{"compound": "S-for-Al substitution at the Σ5 (210)[001] symmetric tilt grain boundary in RuAl of CsCl type", "system": "areal solute density 1/1.19 nm⁻²", "method": "DFT-PBEsol", "remark": "not checked against measurements", "segregation energy from a substitutional site in bulk RuAl (negative if bound) (most stable site) [eV]": -1.00}